Calculated properties

ScAs2S4I in #123 / PET-MAD-S 1.6 (machine-learned potential) / enthalpy of formation: -0.6 eV/atom
ScCu2GaO4 (scandium copper gallium oxide) in #12 / WC (remark: doubtful: it includes the strain energy of another functional's geometry) / enthalpy of formation: -1.9 eV/atom
AgCuN (silver copper nitride) in #64 / PET-OMAD-S (machine-learned potential) (remark: doubtful: it relaxed to a cell whose proportions differ from the given one's by over 8%) / enthalpy of formation: 0.6 eV/atom
Hg2Zn2S3Se in P3m1 / LDA / enthalpy of formation: -0.5 eV/atom
ordered Ga0.5Al1.5O3 in #148 / SevenNet-l3i5 (machine-learned potential) / enthalpy of formation: -2.6 eV/atom
ordered Hf0.5Zr0.5N in #59 / PBE / enthalpy of formation: -1.7 eV/atom
InB7P8 in #187 / PBE+D3(BJ) / enthalpy of formation: 0.3 eV/atom
NbBiCl (niobium bismuth chloride) in #160 / LDA / enthalpy of formation: -0.7 eV/atom
SrPbZrHfO6 in #82 / r²SCAN (remark: doubtful: it includes the strain energy of another functional's geometry) / enthalpy of formation: -3.2 eV/atom
Sb2SiO5 in Imm2 / vdW-DF2 (remark: doubtful: it includes the strain energy of another functional's geometry) / enthalpy of formation: -1.4 eV/atom
Hf3NbS8 (hafnium niobium sulfide) in #121 / LDA (remark: doubtful: it includes the strain energy of another functional's geometry) / enthalpy of formation: -1.3 eV/atom
ordered ScTa0.5Nb0.5O4 in #30 / LDA (remark: doubtful: it includes the strain energy of another functional's geometry) / enthalpy of formation: -3.5 eV/atom